Calculated properties

VNb2TaO10 (Pm, monoclinic), -2.25% biaxial strain in the (001) plane
functional: SCAN
calculated smallest direct gap: 2.075 eV

MoTiN2 (P-6, hexagonal), +0.8% biaxial strain in the (0001) plane
functional: r²SCAN
volume: 10.7 Å³/atom

HgGd2CaO5 (I4/mcm, tetragonal)
functional: PBE+U
net moment: 1.56 μB/atom

double perovskite MoZnBa2O6
functional: PBE
volume: 13.8 Å³/atom

Pd2SrAs2 (I4/mmm, tetragonal)
functional: r²SCAN
energy of formation: -0.85 eV/atom

NbZrBa2O6 (P4/mmm, tetragonal)
functional: PBE
volume: 14.6 Å³/atom

Cr2OSBr2 (Pmm2, orthorhombic)
functional: SCAN
net moment: 1.00 μB/atom

Al2TeSe (P-6m2, hexagonal)
functional: r²SCAN+D3(BJ)
energy of formation: -0.59 eV/atom